Simulation summary

r2SCAN+D4 gives tetragonal BaZn₆Si₂ (P4/mmm) a density of states within about 0.4 eV of the Fermi energy of 0.247 states/eV per atom.

r2SCAN+rVV10 gives a Br dopant on a Te site (BrTe) (site 2 of 7) in trigonal HfPd₃Te₇Se (P3m1) (1-in-21 replacement) a density of states within about 0.4 eV of the Fermi energy of 0.394 states/eV per atom.